Computed values

Formula & Space group & Functional & Calculated E_g [eV] & measured \\
\hline
tetragonal BaTiO3 & - & GW (G0W0@LDA) & 3.38 & band gap = 3.3 eV \\
ScAlN2 & R-3m, no. 166 & DFT (PBEsol) & 0.68 & - \\